First-principles data

- Tl8Si3Te3Se7 in #1: HSE06+D3 net magnetization 0.0 μB per atom